Within HSE, KLa₂AlSe₅ (space group I4/mcm) is found to have a computed bandgap of 1.5 eV. KBiO(SO4) (space group P-1) was studied in HSE, where its computed bandgap equals 5.0 eV. Cs₂Zr₅N₆ (space group P3̄) was studied in r²SCAN+rVV10, where its crystallographic density Dx equals 3.58 g/cc, its energy above the convex hull of competing phases equals 25 meV per atom, its E_coh equals 6.25 eV/atom and its DOS at EF equals 0.32 per eV per atom. PmCd₂F₇ (space group I4/m) was studied in r²SCAN+rVV10, where its incompressibility equals 107 GPa. Within r²SCAN+rVV10, Na2Ba4O5 (space group P-3m1) is found to have a formation energy of -2.4 eV/atom. The (02-21) surface of Hf2W3Re (space group R-3m) was studied in r²SCAN, where its work function equals 4.2 eV. The (01-15) surface of Y2NiBi2 (space group R3m) (no spin) was studied in r²SCAN+rVV10, where its surface formation energy equals 1.1 J/m^2. Al₄V₂O₉ (space group P3̄c1) was studied in HSE, where its volume equals 9 Å³/atom.